Calculated properties

When thermal ALD growth of Rh on the Rh(111) surface with (η5-C5H5)Rh(η4-C4H6), O3 and H2 pulsed in that order (doses: 10 Pa for 2 s then 100 Pa for 10 s then 100 Pa for 10 s, with 5 s purges) is calculated with a mean-field microkinetic model on rev-vdW-DF2 (worse than guessing on published processes) (remark: this model missed its lab check; the precursor already loosens a ligand as it lands; the model has no sink for the precursor's carbon, so any that stays limits growth; the precursor may go on decomposing, so the real window may end far lower; the film may be impure), the bottom of the ALD process temperature window, scan of 50–400 °C is 100 °C.

We ran PBE0-D3(BJ)//ωB97X-D3(BJ) on the ionizing collision of an electron with a free SbH2I molecule producing SbH2 + I⁺ + 2e (remark: not checked against measurements) and found that its 0 K thermochemical threshold energy is 12.52 eV.

When Be incorporated on the In sublattice (BeIn) in ZnInGaO4 in R3m is calculated with DD-RSH-CAM, the nearest-neighbour distance d_NN of Be (neighbour: O), charge -1 is 1.65 angstrom and the off-center distance of the Be dopant, charge state -1 is 0.86 angstrom.

When the gas-phase ion-pair dissociation e⁻ + ReOCl2 → ReCl2⁺ + O⁻ + e⁻ is calculated with PBE0-D3(BJ)//ωB97X-D3(BJ) (remark: not checked against measurements), the 0 K thermochemical threshold energy is 13.73 eV.